DFT results

DFT-r2SCAN run on HfCo3Al2 in P-3m1 finished: transport spin polarization (negative if minority spins dominate) = 0.00 %, smallest principal value of the plasma frequency tensor = 2.85 eV, ω_p (maximum over directions) = 3.16 eV, resistivity–mean free path product = 23.7 10⁻¹⁶ Ω m², product of bulk resistivity and mean free path along the most favourable axis = 22.7 10⁻¹⁶ Ω m², resistivity–mean free path product along the least favorable axis = 26.2 10⁻¹⁶ Ω m²
DFT-r2SCAN run on cubic Ni4SnSb12 in Im-3, No. 204 finished: transport spin polarization (negative if minority spins dominate) = 0.00 %, smallest principal value of the plasma frequency tensor = 3.85 eV, ω_p (maximum over directions) = 3.85 eV, resistivity–mean free path product = 17.3 10⁻¹⁶ Ω m², product of bulk resistivity and mean free path along the most favourable axis = 17.3 10⁻¹⁶ Ω m², resistivity–mean free path product along the least favorable axis = 17.3 10⁻¹⁶ Ω m²
DFT-r2SCAN run on Y4RuIn3 in P4/mmm finished: transport spin polarization (negative if minority spins dominate) = -14 %, smallest principal value of the plasma frequency tensor = 3.48 eV, ω_p (maximum over directions) = 3.61 eV, resistivity–mean free path product = 22.8 10⁻¹⁶ Ω m², product of bulk resistivity and mean free path along the most favourable axis = 19.7 10⁻¹⁶ Ω m², resistivity–mean free path product along the least favorable axis = 24.8 10⁻¹⁶ Ω m²
DFT-r2SCAN run on tetragonal Sc2CoGa8 in P4/mmm, No. 123 finished: transport spin polarization (negative if minority spins dominate) = 0.00 %, smallest principal value of the plasma frequency tensor = 3.55 eV, ω_p (maximum over directions) = 5.48 eV, resistivity–mean free path product = 15.0 10⁻¹⁶ Ω m², product of bulk resistivity and mean free path along the most favourable axis = 12.5 10⁻¹⁶ Ω m², resistivity–mean free path product along the least favorable axis = 25.5 10⁻¹⁶ Ω m²
DFT-r2SCAN run on tetragonal TaPt in P4/mmm, No. 123 finished: transport spin polarization (negative if minority spins dominate) = 0.00 %, smallest principal value of the plasma frequency tensor = 6.23 eV, ω_p (maximum over directions) = 6.74 eV, resistivity–mean free path product = 8.8 10⁻¹⁶ Ω m², product of bulk resistivity and mean free path along the most favourable axis = 8.4 10⁻¹⁶ Ω m², resistivity–mean free path product along the least favorable axis = 9.8 10⁻¹⁶ Ω m²
r2SCAN+rVV10 run on tetragonal Sr2Au2Sn in P4/mbm, No. 127 finished: transport spin polarization (negative if minority spins dominate) = 0.00 %, root-mean-square band velocity at E_F = 7.48 10⁵ m/s, smallest principal value of the plasma frequency tensor = 4.03 eV, resistivity–mean free path product = 19.7 10⁻¹⁶ Ω m², product of bulk resistivity and mean free path along the most favourable axis = 14.3 10⁻¹⁶ Ω m², resistivity–mean free path product along the least favorable axis = 24.4 10⁻¹⁶ Ω m²
DFT-r2SCAN run on orthorhombic ZrIrGe in Pnma, No. 62 finished: transport spin polarization (negative if minority spins dominate) = 0.00 %, smallest principal value of the plasma frequency tensor = 2.58 eV, ω_p (maximum over directions) = 3.43 eV, resistivity–mean free path product = 18.5 10⁻¹⁶ Ω m², product of bulk resistivity and mean free path along the most favourable axis = 14.9 10⁻¹⁶ Ω m², resistivity–mean free path product along the least favorable axis = 24.2 10⁻¹⁶ Ω m²
r2SCAN+rVV10 run on rhombohedral LiSn4S8 in R-3m, No. 166 finished: transport spin polarization (negative if minority spins dominate) = 0.00 %, root-mean-square band velocity at E_F = 4.97 10⁵ m/s, smallest principal value of the plasma frequency tensor = 1.27 eV, resistivity–mean free path product = 48.6 10⁻¹⁶ Ω m², product of bulk resistivity and mean free path along the most favourable axis = 36.9 10⁻¹⁶ Ω m², resistivity–mean free path product along the least favorable axis = 133.6 10⁻¹⁶ Ω m²
DFT-r2SCAN run on orthorhombic Sc2Si in Pnma, No. 62 finished: transport spin polarization (negative if minority spins dominate) = 15 %, smallest principal value of the plasma frequency tensor = 1.26 eV, ω_p (maximum over directions) = 2.24 eV, resistivity–mean free path product = 39.8 10⁻¹⁶ Ω m², product of bulk resistivity and mean free path along the most favourable axis = 27.8 10⁻¹⁶ Ω m², resistivity–mean free path product along the least favorable axis = 67.1 10⁻¹⁶ Ω m²
DFT-r2SCAN run on tetragonal AgSnTe2 in P4/mmm, No. 123 finished: transport spin polarization (negative if minority spins dominate) = 0.00 %, smallest principal value of the plasma frequency tensor = 4.47 eV, ω_p (maximum over directions) = 5.65 eV, resistivity–mean free path product = 15.0 10⁻¹⁶ Ω m², product of bulk resistivity and mean free path along the most favourable axis = 12.2 10⁻¹⁶ Ω m², resistivity–mean free path product along the least favorable axis = 17.0 10⁻¹⁶ Ω m²
DFT-r2SCAN run on cubic Li2PdGa in F-43m, No. 216 finished: transport spin polarization (negative if minority spins dominate) = 0.00 %, smallest principal value of the plasma frequency tensor = 7.60 eV, ω_p (maximum over directions) = 7.60 eV, resistivity–mean free path product = 8.3 10⁻¹⁶ Ω m², product of bulk resistivity and mean free path along the most favourable axis = 8.3 10⁻¹⁶ Ω m², resistivity–mean free path product along the least favorable axis = 8.3 10⁻¹⁶ Ω m²
DFT-r2SCAN run on cubic AgIn in Pm-3m, No. 221 finished: transport spin polarization (negative if minority spins dominate) = 0.00 %, smallest principal value of the plasma frequency tensor = 9.44 eV, ω_p (maximum over directions) = 9.44 eV, resistivity–mean free path product = 8.0 10⁻¹⁶ Ω m², product of bulk resistivity and mean free path along the most favourable axis = 8.0 10⁻¹⁶ Ω m², resistivity–mean free path product along the least favorable axis = 8.0 10⁻¹⁶ Ω m²
DFT-r2SCAN run on trigonal Co2GaGe2 in P-3m1, No. 164 finished: transport spin polarization (negative if minority spins dominate) = 0.00 %, smallest principal value of the plasma frequency tensor = 2.98 eV, ω_p (maximum over directions) = 4.38 eV, resistivity–mean free path product = 16.7 10⁻¹⁶ Ω m², product of bulk resistivity and mean free path along the most favourable axis = 13.7 10⁻¹⁶ Ω m², resistivity–mean free path product along the least favorable axis = 29.9 10⁻¹⁶ Ω m²
r2SCAN+rVV10 run on cubic Cu3GeH in Pm-3m, No. 221 finished: transport spin polarization (negative if minority spins dominate) = 0.00 %, root-mean-square band velocity at E_F = 10.37 10⁵ m/s, smallest principal value of the plasma frequency tensor = 7.70 eV, resistivity–mean free path product = 8.8 10⁻¹⁶ Ω m², product of bulk resistivity and mean free path along the most favourable axis = 8.8 10⁻¹⁶ Ω m², resistivity–mean free path product along the least favorable axis = 8.8 10⁻¹⁶ Ω m²
DFT-r2SCAN run on rhombohedral V3N2 in R-3c, No. 167 finished: transport spin polarization (negative if minority spins dominate) = 0.00 %, smallest principal value of the plasma frequency tensor = 3.36 eV, ω_p (maximum over directions) = 3.50 eV, resistivity–mean free path product = 11.2 10⁻¹⁶ Ω m², product of bulk resistivity and mean free path along the most favourable axis = 10.6 10⁻¹⁶ Ω m², resistivity–mean free path product along the least favorable axis = 11.5 10⁻¹⁶ Ω m²
DFT-r2SCAN run on tetragonal TaNi7 in I4/mmm, No. 139 finished: transport spin polarization (negative if minority spins dominate) = 24 %, smallest principal value of the plasma frequency tensor = 2.47 eV, ω_p (maximum over directions) = 3.11 eV, resistivity–mean free path product = 12.6 10⁻¹⁶ Ω m², product of bulk resistivity and mean free path along the most favourable axis = 11.1 10⁻¹⁶ Ω m², resistivity–mean free path product along the least favorable axis = 17.4 10⁻¹⁶ Ω m²